Calculated properties

Zr adatom at a close-packed Rh(100) step was studied in transition-state theory on RPBE with PBEsol's prefactor (remark: the same calculation in r2SCAN+rVV10 missed its lab check on barriers), where its rate per path of hopping on the terrace (25 °C) equals 0.43 s⁻¹, its rate per path of hopping on the terrace (100 °C) equals 150 s⁻¹, its rate per path of hopping on the terrace (250 °C) equals 120000 s⁻¹ and its rate per path of hopping on the terrace (400 °C) equals 5e+06 s⁻¹.